Simulation summary

Within rVV10, Mg substituting for Be in CsBeCuS2 (space group Cmme) (1 in 8) (remark: doubtful: it includes the strain energy of another functional's geometry) is found to have a substitution energy E_sub of -0.75 eV.
Within r²SCAN+D3(BJ), a neutral vacancy on the oxygen sublattice (5-fold site) in NaSr2Ta3O9 (space group P-3m1) (30-atom host supercell) is found to have an electronic DOS in a window of about ±0.4 eV centered on the Fermi energy of 0.268 states/eV per atom.